{"formula": "ordered ScSe0.25S0.75", "sg": "Cmmm, no. 65", "case": "Cl_S (site 1 of 2), 1-in-12 replacement", "xc": "LDA", "remark": "doubtful: it includes the strain energy of another functional's geometry", "ΔE_sub [eV]": 1.8}